Simulation summary

When an O vacancy near the interface of orthorhombic Hf₀.₅Zr₀.₅O₂(100) on amorphous SiO₂ (distance from interface 1 into o-Hf₀.₅Zr₀.₅O₂: 1.8 Å, site bonded to 2 hafnium and 1 zirconium atoms) is calculated with r²SCAN (remark: one site in one model; one charge is only metastable; the defect moves or rebonds away from this site; the same calculation in HSE06 missed its lab check), the Fermi energy, from the orthorhombic Hf₀.₅Zr₀.₅O₂ VBM, at which charge states +2 and +1 are equally stable is 5.08 eV.